We ran r2SCAN+rVV10 on CuPd(110) on PdCoO2(01−11) (delafossite structure) and found that its interfacial work of separation is 2.25 J/m2, its work of adhesion (capped at twice the metal surface energy) is 2.25 J/m2, its Young's contact angle is 81 ° and its separation between the metal and substrate slabs is 1.44 Å.
We ran r2SCAN+rVV10 with HSE06 band edges on RuSb$_2$ (110) (Pnnm)/RbHoSe$_2$ (10-14) (R-3m) (remark: 4f levels left out) and found that its VBO (film relative to the substrate) is 0.78 eV and its CBO (film relative to the substrate) is -1.26 eV.
When an YH$_2$/ZnO (10-10) Schottky junction is calculated with r2SCAN, the interfacial energy is -4.31 J/m2.
When F-43m ZnS(110) on I-42d CuGaSe2(110) is calculated with r2SCAN+rVV10 with dielectric-dependent hybrid r2SCAN band edges, the VBO (film relative to the substrate) is -1.62 eV.
We ran dielectric-dependent PBE0 on amorphous Ti0.7Hf0.3O1.45N0.36 on InGaSb2 (remark: a learned potential made the glass; this method failed its lab check) and found that its calculated insulator bandgap E$_g$ is 3.723 eV.
We ran r2SCAN+rVV10 with dielectric-dependent hybrid r2SCAN band edges on CuInSe$_2$ (103) (I-42d)/CuGaTe$_2$ (103) (I-42d), fit 2 (remark: not checked against measurements) and found that its VBO (film relative to the substrate) is -0.51 eV and its CBO (film relative to the substrate) is -0.87 eV.
When an YPt$_3$/N-terminated diamond (001) Schottky junction is calculated with r2SCAN, the interfacial energy is 2.85 J/m2.
When a Rh$_2$P/6H-SiC (0001) Schottky junction is calculated with r2SCAN, the interfacial energy is 1.40 J/m2.
When Cr (110) (Im-3m)/InAs (110) (F-43m) is calculated with r2SCAN+rVV10, the shortest nearest-neighbor distance across the interface is 2.48 Å and the interface dipole barrier is 0.32 eV.
We ran r2SCAN+rVV10 with HSE06 band edges on CaF$_2$ (110) (Fm-3m)/TbNiSb (110) (F-43m) (remark: 4f levels left out) and found that its VBO (film relative to the substrate) is -7.14 eV and its CBO (film relative to the substrate) is 1.90 eV.
When a MgGa$_2$/ZnO (10-10) Schottky junction is calculated with r2SCAN, the interfacial energy is -1.06 J/m2.
When the W (111)–ML GaTe interface is calculated with r2SCAN+rVV10 with HSE06 band edges (remark: the sheet didn't stay whole; this method failed a lab check: a barrier's change between two contacts, against spectra), the Schottky barrier to the conduction band is 1.09 eV and the Schottky barrier to the valence band is 1.032 eV.
When the VN (100) (Fm-3m)/CdSe (100) (F-43m) interface is calculated with r2SCAN+rVV10 with HSE06 band edges (remark: this method failed a lab check: a barrier's change between two metals on one substrate), the Schottky barrier to the conduction band is -0.10 eV and the Schottky barrier to the valence band is 1.49 eV.
We ran r2SCAN+rVV10 with HSE06 band edges on Cmcm YSi(001) on Fd-3m CoAl2O4(110) (remark: this method failed a lab check: a barrier's change between two metals on one substrate) and found that its Schottky barrier to the conduction band is 2.18 eV and its Schottky barrier to the valence band is 2.91 eV.
When HgCdTe$_2$ (100) (P-4m2) [zincblende (110)]/Si$_3$Ge (112) (P-4m2) [diamond structure (110)] is calculated with r2SCAN+rVV10, the interfacial work of separation is 1.32 J/m2, the shortest nearest-neighbor distance across the interface is 2.42 Å and the interface dipole barrier is -0.42 eV.
We ran r2SCAN on a Ca$_3$Ru/amorphous ZrO$_2$ gate stack (remark: a learned potential made the glass; this method failed a lab check: effective work function on HfO₂) and found that its effective work function (EWF) is 3.497 eV.